HI decomposition (HI* → H* + I*) over F-modified Ir(111) with 13.6 F adatoms per nm², cell cross-section 1.03 nm^2 by harmonic transition-state theory on RPBE//rev-vdW-DF2 → log10 of the reverse rate constant in s⁻¹ at 300 °C, per site at unit coverages 7.3
cleavage of adsorbed SiHCl₃ to adsorbed SiHCl₂ plus adsorbed Cl on Ru/Si-terminated CsCl-type RuSi(110) precovered to 6.2 CO per nm², cell cross-section 0.97 nm^2 by harmonic transition-state theory on RPBE//rev-vdW-DF2 (remark: the surface itself rearranges; DFT didn't follow the whole path) → log10 of the reverse rate constant in s⁻¹ at 300 °C, per site at unit coverages -6.2
reaction HCl* + O* → OH* + Cl* on Si/Ti-terminated C54-TiSi2(131) (axes a < b < c) by harmonic transition-state theory on RPBE//rev-vdW-DF2 (remark: a reactant or product has no intact minimum) → log10 of the reverse rate constant in s⁻¹ at 300 °C, per site at unit coverages -3.9
the reaction SiBrCl* → SiCl* + Br* on Sc/Si-terminated ScSi(010) (axes c < a < b) by harmonic transition-state theory on rev-vdW-DF2 (remark: this method missed its lab check on barriers; a bond is so stretched that an adsorbate may be little more than its pieces; the saddle is mainly another motion than the bond's breaking) → log10 of the reverse rate constant in s⁻¹ at 300 °C, per site at unit coverages 1.8
O₂* → 2 O* on dmbd-precovered Ru(101̄5) (1.2 dmbd nm⁻²), 1.69 nm² cell, dmbd: 2,3-dimethylbutadiene by harmonic transition-state theory on RPBE//rev-vdW-DF2 → log10 of the reverse rate constant in s⁻¹ at 300 °C, per site at unit coverages -17.5
the reaction Si2H6* → 2 SiH3* on Si-terminated NiSi2(111) precovered with 5.2 CH2CHCH2 per nm², 1.15 nm² cell by harmonic transition-state theory on rev-vdW-DF2 (remark: this method missed its lab check on clean surfaces' barriers; the surface itself rearranges; the layer has a lower arrangement that the search missed; counts from the reactant's rearranged layer; the search may have missed a lower arrangement of the layer; no saddle, and the path may rise further) → log10 of the reverse rate constant in s⁻¹ at 300 °C, per site at unit coverages -8.5
H₂* → 2 H* on Cp-precovered Rh(211) (2.2 Cp/nm²), cell cross-section 1.78 nm^2 by harmonic transition-state theory on optB88-vdW//rev-vdW-DF2 (remark: the same calculation in rev-vdW-DF2 missed its lab check on clean surfaces' barriers; the layer rearranges into a higher form than its reference, and a lower one may exist) → log10 of the reverse rate constant in s⁻¹ at 300 °C, per site at unit coverages 4.9, log10 γ (reaction probability per gas-phase collision with the surface, no blocking by the layer, 300 °C) -2.7
surface reaction SiH₃SiH₂SiH₂(a) → SiH₃SiH₂(a) + SiH₂(a) on NiSi(010) terminated by both Ni and Si atoms (cell with b < a < c) by harmonic transition-state theory on optB88-vdW//rev-vdW-DF2 (remark: the same calculation in rev-vdW-DF2 missed its lab check on barriers; the barrier may be far too high, as the path may not begin at the reactant's lowest pose) → log10 of the reverse rate constant in s⁻¹ at 300 °C, per site at unit coverages 1.9
surface reaction Co(CH₃C(O)CC(CH₃)O)_ads → Co_ads + CH₃C(O)CC(CH₃)O_ads on Co/Si-terminated CoSi₂(110) by harmonic transition-state theory on r2SCAN+rVV10//rev-vdW-DF2 (remark: the same calculation in rev-vdW-DF2 missed its lab check on barriers; the surface itself rearranges; the barrier may be too low, as DFT didn't follow the whole path) → log10 of the reverse rate constant in s⁻¹ at 300 °C, per site at unit coverages 5.4
the reaction Ta(CH3O)4(NH2)* → Ta(CH3O)3(NH2)* + CH3O* on N-terminated ε-TaN(10-11) by harmonic transition-state theory on optB88-vdW//rev-vdW-DF2 (remark: the same calculation in rev-vdW-DF2 missed its lab check on barriers) → log10 of the reverse rate constant in s⁻¹ at 300 °C, per site at unit coverages 0.4
SiH₂Cl₂(ads) → SiHCl₂(ads) + H(ads) on Si-terminated NbSi₂(101̄2), N(CH₃)₂-precovered at 3.9 nm⁻², cell cross-section 1.53 nm^2 by harmonic transition-state theory on optB88-vdW//rev-vdW-DF2 (remark: the same calculation in rev-vdW-DF2 missed its lab check on clean surfaces' barriers; the surface itself rearranges; the layer rearranges into a higher form than its reference, and a lower one may exist; getting through the layer probably has a higher barrier) → log10 of the reverse rate constant in s⁻¹ at 300 °C, per site at unit coverages 10.1, log10 γ (reaction probability per gas-phase collision with the surface, no blocking by the layer, 300 °C) -2.8
reaction Ni(tmeda)(C2H5)Cl* → Ni(tmeda)(C2H4)Cl* + H* on Al-terminated Ni2Al3(10-11), tmeda: tetramethylethylenediamine by harmonic transition-state theory on rev-vdW-DF2 (remark: this method missed its lab check on barriers; further bonds break past the saddle) → log10 of the reverse rate constant in s⁻¹ at 300 °C, per site at unit coverages 1.8
the reaction WF6* + AlH3* → WF5* + AlH3F* on W(110) by harmonic transition-state theory on rev-vdW-DF2 (remark: this method missed its lab check on barriers; the path may rise further; only an estimate, as no saddle converged) → log10 of the reverse rate constant in s⁻¹ at 300 °C, per site at unit coverages -14.2
elementary reaction Al(CH₃)₃I(ads) + ZrI₃(ads) → Al(CH₃)₂I(ads) + Zr(CH₃)I₃(ads) on the Al-terminated (110) surface of ZrAl₃ (D0_23) by harmonic transition-state theory on RPBE//rev-vdW-DF2 (remark: the saddle is only one stage's, and another may be higher; the barrier may be too low, as DFT didn't follow the whole path; DFT didn't follow the whole path) → log10 of the reverse rate constant in s⁻¹ at 300 °C, per site at unit coverages 5.3
the reaction SiH2I2* → SiHI2* + H* on Co/Si-terminated CoSi(100) precovered with 3.4 CH2CHCH2 per nm², 1.17 nm² cell by harmonic transition-state theory on optB88-vdW//rev-vdW-DF2 (remark: the same calculation in rev-vdW-DF2 missed its lab check on clean surfaces' barriers; the layer rearranges into a higher form than its reference, and a lower one may exist) → log10 of the reverse rate constant in s⁻¹ at 300 °C, per site at unit coverages 11.7, log10 γ (reaction probability per gas-phase collision with the surface, no blocking by the layer, 300 °C) 0.0
Si₃H₈* + F* → SiH₃SiH₂SiH₂* + HF* on TaSi₂(101̄2) (Si termination, precovered with 15.7 F per nm²), cell cross-section 1.53 nm^2 by harmonic transition-state theory on optB88-vdW//rev-vdW-DF2 (remark: the same calculation in rev-vdW-DF2 missed its lab check on clean surfaces' barriers; the surface itself rearranges; the layer rearranges into a lower form than its reference; the layer has a lower arrangement that the search missed; the barrier may be far too high, as the path may not begin at the reactant's lowest pose; the layer rearranges into a higher form than its reference, and a lower one may exist; the search may have missed a lower arrangement of the layer; may include a further rebuilding of the surface) → log10 of the reverse rate constant in s⁻¹ at 300 °C, per site at unit coverages -4.0
the reaction Ru(EtCp)2* → Ru(cyclo[C(CH2CH2)CHCHCHCH])(EtCp)* + H* on Al/Ru-terminated RuAl(110) by harmonic transition-state theory on RPBE//rev-vdW-DF2 (remark: an adsorbate's ring lies on the surface, and has nearly left its metal) → log10 of the reverse rate constant in s⁻¹ at 300 °C, per site at unit coverages 1.3
adsorbed AlH(CH₃)₂ → adsorbed Al(CH₃)₂ + adsorbed H on Al/Ni-terminated NiAl(110) bearing 3.0 Me-amd ligands per nm², 1.64 nm² cell, Me-amd: N,N'-dimethylacetamidinate by harmonic transition-state theory on RPBE//rev-vdW-DF2 → log10 of the reverse rate constant in s⁻¹ at 300 °C, per site at unit coverages 6.7, log10 γ (reaction probability per gas-phase collision with the surface, no blocking by the layer, 300 °C) -19.2
CNH* → CN* + H* on Si-terminated IrSi(011) (b < a < c) with 15.3 Si nm⁻² preadsorbed, cell cross-section 1.57 nm^2 by harmonic transition-state theory on rev-vdW-DF2 (remark: this method missed its lab check on clean surfaces' barriers; the surface itself rearranges; the barrier may be far too high, as the path may not begin at the reactant's lowest pose; the layer is metastable) → log10 of the reverse rate constant in s⁻¹ at 300 °C, per site at unit coverages -0.2
splitting of adsorbed SiHBr₃ into adsorbed SiHBr₂ and one bromine adatom on the silicon-terminated (101̄1) plane of hexagonal MoSi₂ by harmonic transition-state theory on rev-vdW-DF2 (remark: this method missed its lab check on barriers; the surface itself rearranges; a bond is so stretched that an adsorbate may be little more than its pieces; the saddle is mainly another motion than the bond's breaking; further bonds break past the saddle) → log10 of the reverse rate constant in s⁻¹ at 300 °C, per site at unit coverages -0.8
elementary step Mo(PF₃)* → Mo* + PF₃* on the Si-terminated Mo₅Si₃(110) slab by harmonic transition-state theory on r2SCAN+rVV10//rev-vdW-DF2 (remark: the same calculation in rev-vdW-DF2 missed its lab check on barriers) → log10 of the reverse rate constant in s⁻¹ at 300 °C, per site at unit coverages 4.6
dissociation of Al(CH₃)₃* into Al(CH₃)₂* and CH₃* on the Al-terminated Al₃Ti(110) slab precovered by CH₃CH(CH₃)O at 3.6 per nm², cell cross-section 1.4 nm^2 by harmonic transition-state theory on r2SCAN+rVV10//rev-vdW-DF2 (remark: the same calculation in rev-vdW-DF2 missed its lab check on clean surfaces' barriers; the layer rearranges into a higher form than its reference, and a lower one may exist; an adsorbed state may be short-lived; the saddle has no imaginary mode on a rigid slab) → log10 of the reverse rate constant in s⁻¹ at 300 °C, per site at unit coverages 2.6
surface reaction MoO₂I₂_ads → MoO₂I_ads + I_ads on single-crystal Mo(111) by harmonic transition-state theory on RPBE//rev-vdW-DF2 (remark: a pose with a barely broken bond is lower; it probably has a faster way to split) → log10 of the reverse rate constant in s⁻¹ at 300 °C, per site at unit coverages 5.7
the reaction AlH(CH3)2* → AlH(CH3)* + CH3* on Al/Ir-terminated IrAl(110) precovered with 7.8 CH3 per nm², 1.02 nm² cell by harmonic transition-state theory on r2SCAN+rVV10//rev-vdW-DF2 (remark: the same calculation in rev-vdW-DF2 missed its lab check on clean surfaces' barriers; the surface itself rearranges; the layer rearranges into a higher form than its reference, and a lower one may exist; the saddle has no imaginary mode on a rigid slab) → log10 of the reverse rate constant in s⁻¹ at 300 °C, per site at unit coverages -3.2